DFT results

We ran optB88-vdW//rev-vdW-DF2 on NH3* → NH2* + H* on Ru(0001) (remark: the same calculation in rev-vdW-DF2 missed its lab check) and found that its activation barrier from the adsorbed reactant is 1.27 eV and its energy of the transition state relative to the gas-phase reactant is 0.10 eV. We ran optB88-vdW//rev-vdW-DF2 on the reaction CH3C(C)(CH3)NH2* → CH3C(C)CH3* + NH2* on Ir(111) (remark: the same calculation in rev-vdW-DF2 missed its lab check) and found that its activation barrier from the adsorbed reactant is 0.89 eV. We ran optB88-vdW//rev-vdW-DF2 on the reaction SiH2I2* → SiH2I* + I* on Si-terminated MnP-type RhSi(011) (axes b < a < c) (remark: the same calculation in rev-vdW-DF2 missed its lab check; it probably has a faster way to split) and found that its activation barrier from the adsorbed reactant is 0.48 eV and its energy of the transition state relative to the gas-phase reactant is -0.35 eV. When the surface reaction Al(C2H5)2Cl_ads → Al(C2H5)Cl_ads + C2H5_ads at the Al-terminated (001) surface of θ-CuAl2 is calculated with RPBE//rev-vdW-DF2, the activation barrier from the adsorbed reactant is 0.49 eV and the energy of the transition state relative to the gas-phase reactant is -0.01 eV. When CH3N(CH2)CH3* → CH3N(CH2)CH2* + H* on Mo(110) is calculated with RPBE//rev-vdW-DF2, the activation barrier from the adsorbed reactant is 0.73 eV. When the reaction AlClI2* → AlI2* + Cl* on Al/Ni-terminated NiAl(110) is calculated with optB88-vdW//rev-vdW-DF2 (remark: the same calculation in rev-vdW-DF2 missed its lab check; a pose with a barely broken bond is lower), the activation barrier from the adsorbed reactant is 0.40 eV. We ran RPBE//rev-vdW-DF2 on the surface step CH3C(C)CCH2(ads) → CH3CC(ads) + CH2C(ads) on CsCl-structured RuSi(110) with mixed Ru/Si termination and found that its activation barrier from the adsorbed reactant is 1.14 eV. When cyclo[C(CH2CH3)(SiCl)CHCHCHCH]* -> cyclo[C(CH2CH3)(Si)CHCHCHCH]* + Cl* on Si-terminated CoSi2(111) is calculated with optB88-vdW//rev-vdW-DF2 (remark: the same calculation in rev-vdW-DF2 missed its lab check; the saddle has no imaginary mode on a rigid slab; a lower path, on which other bonds change too, may exist; the barrier may be too low, as DFT didn't follow the whole path), the activation barrier from the adsorbed reactant is 0.94 eV. We ran optB88-vdW//rev-vdW-DF2 on SiH2Cl* → SiH2* + Cl* on Cu(111) (remark: the same calculation in rev-vdW-DF2 missed its lab check) and found that its activation barrier from the adsorbed reactant is 0.35 eV. When Ru(CH3)Cl3* dissociation to RuCl3* + CH3* on RuAl(100)-Al is calculated with r2SCAN+rVV10//rev-vdW-DF2 (remark: the same calculation in rev-vdW-DF2 missed its lab check; further bonds break past the saddle), the activation barrier from the adsorbed reactant is 1.34 eV. When the surface reaction Mo(NH3)Br3(ads) → Mo(HBr)(NH2)Br2(ads) on Mo/N-terminated β-Mo2N(001) is calculated with r2SCAN+rVV10//rev-vdW-DF2 (remark: the same calculation in rev-vdW-DF2 missed its lab check; may include the slab's own magnetism; the barrier may be far too high, as the path may not begin at the reactant's lowest pose; only an estimate, as no saddle converged), the activation barrier from the adsorbed reactant is 1.84 eV. We ran RPBE//rev-vdW-DF2 on SiBrCl(a) → SiCl(a) + Br(a) on the Si-terminated (10-12) face of NbSi2 (remark: the saddle has no imaginary mode on a rigid slab; the surface itself rearranges) and found that its activation barrier from the adsorbed reactant is 0.24 eV.